Task: estimate the MACE-MPA-0 (machine-learned potential) result for Ti5C2N3 in R-3m, rhombohedral.
Answer: lowest zone-center optical phonon frequency (negative if imaginary) 131.9 1/cm

Task: estimate the HSE06 hybrid DFT result for wurtzite InN.
Answer: computed lowest direct bandgap 0.709 eV
Experiment gives InN (P63mc) a band gap of 0.7 eV (approximate).